Computed values

orthorhombic HfSBr (Pmmn) was studied in r2SCAN+rVV10, where its reflectivity difference ΔR between polarisations at λ = 633 nm equals 80 points. LiMgPtGe (F-43m) (wavelength: 633, thickness: 10) was studied in DFT (PBEsol), where its reflectivity difference ΔR between polarisations at λ = 633 nm equals 0 points and its red-green coordinate a* minus yellow-blue coordinate b* equals 15.1. rhombohedral CaBi₃O₆ (R3̄) was studied in DFT (r2SCAN), where its reflectivity difference ΔR between polarisations at λ = 633 nm equals 6 points. Sr3Bi2O (Cmcm) was studied in r2SCAN+rVV10, where its reflectivity difference ΔR between polarisations at λ = 633 nm equals 76 points, its average interband ε_2 from 800 to 2500 nm equals 1.4, its ⟨σ_abs⟩/V over the 700–1350 nm band for a small sphere in H₂O equals 11.7 μm² per μm³ and its ⟨σ_abs⟩/V over the 400–700 nm band for a small sphere in H₂O equals 22.2 μm² per μm³. Within DFT (r2SCAN), Ta3WSe2S6 (Imm2) is found to have a reflectivity difference ΔR between polarisations at λ = 633 nm of 7 points. Within DFT (r2SCAN), orthorhombic LaSc₂S₄ (Cmcm) is found to have a reflectivity difference ΔR between polarisations at λ = 633 nm of 8 points, an average interband ε_2 from 800 to 2500 nm of 7.9, a ⟨σ_abs⟩/V over the 700–1350 nm band for a small sphere in H₂O of 14.2 μm² per μm³ and a ⟨σ_abs⟩/V over the 400–700 nm band for a small sphere in H₂O of 2.0 μm² per μm³. Within DFT (PBEsol), monoclinic ScTi₂O₅ (C2/c) (wavelength: 633, thickness: 10) is found to have a reflectivity difference ΔR between polarisations at λ = 633 nm of 9 points, a ⟨σ_abs⟩/V over the 400–700 nm band for a small sphere in H₂O of 3.3 μm² per μm³, a ⟨σ_abs⟩/V over the 700–1350 nm band for a small sphere in H₂O of 14.9 μm² per μm³ and an average interband ε_2 from 800 to 2500 nm of 7.8. Ho3SnN (Pm-3m) was studied in DFT (r2SCAN), where its reflectivity difference ΔR between polarisations at λ = 633 nm equals 0 points and its red-green coordinate a* minus yellow-blue coordinate b* equals 19.8. Within DFT (r2SCAN), orthorhombic perovskite SrRuO₃ is found to have a reflectivity difference ΔR between polarisations at λ = 633 nm of 1 points, an average interband ε_2 from 800 to 2500 nm of 2.7, a ⟨σ_abs⟩/V over the 700–1350 nm band for a small sphere in H₂O of 17.5 μm² per μm³ and a ⟨σ_abs⟩/V over the 400–700 nm band for a small sphere in H₂O of 11.5 μm² per μm³. Within DFT (r2SCAN), cubic Cu₇Zn₉ (Pm3̄m) (wavelength: 633, thickness: 10) is found to have a reflectivity difference ΔR between polarisations at λ = 633 nm of 0 points and a red-green coordinate a* minus yellow-blue coordinate b* of -14.8. Within DFT (PBEsol), orthorhombic La₃SbSe₂ (Immm) (wavelength: 633, thickness: 10) is found to have a reflectivity difference ΔR between polarisations at λ = 633 nm of 2 points, a ⟨σ_abs⟩/V over the 400–700 nm band for a small sphere in H₂O of 13.5 μm² per μm³, a ⟨σ_abs⟩/V over the 700–1350 nm band for a small sphere in H₂O of 16.9 μm² per μm³ and an average interband ε_2 from 800 to 2500 nm of 2.7. Within DFT (r2SCAN), TiOBr (Pmmn) is found to have a reflectivity difference ΔR between polarisations at λ = 633 nm of 54 points.